Simulation summary

BLYP run on orthorhombic PdAg3 [Pmmn, #59], (100) surface plane, slab thickness = 11.6 Å finished: theoretical bandgap energy = 0.0 eV